First-principles data

When F_O–Al_La in hexagonal lanthanum oxide (charge 0, spin 1/2, on the O site with 6 La at a mean 2.73 Å, about C1 symmetry, nucleus: F with 5 La at 2.56 to 2.91 Å and 1 O at 2.94 Å, part of the defect, 2.72 Å from the atom with the most spin) is calculated with r2SCAN on HSE06 geometries (remark: the cell is far too small for this state), the spin density integrated over the atom's Voronoi cell is 0.002 electrons.
When Sc_Hf–C_O in monoclinic hafnium oxide (charge 0, spin 1/2, on the O site with 3 Hf at a mean 2.08 Å, about C1 symmetry, nucleus: Hf with 7 O at 2.03 to 2.23 Å, 3.13 Å from the atom with the most spin) is calculated with r2SCAN on HSE06 geometries, the spin density integrated over the atom's Voronoi cell is 0.012 electrons.
When Hf_Y–F_O in cubic yttrium oxide (Ia-3) (charge -1, spin 1/2, on the Y site with 6 O at a mean 2.28 Å, about C1 symmetry, nucleus: Hf with 5 O at 2.05 to 2.43 Å, part of the defect, 3.96 Å from the atom with the most spin) is calculated with DD-PBE0 on HSE06 geometries, the spin density integrated over the atom's Voronoi cell is 0.003 electrons.
When Cu on Ge's site in diamond-cubic Ge (Fd-3m) (at the measured lattice, charge 0, spin 1/2, about Cs symmetry, nucleus: Ge with 4 Ge at 2.45 to 2.46 Å, 3.99 Å from the atom with the most spin, mean of 2 alike) is calculated with DD-PBE0 on HSE06 geometries (remark: probably depends on the cell's size; sensitive to the k-mesh), the spin density integrated over the atom's Voronoi cell is 0.035 electrons.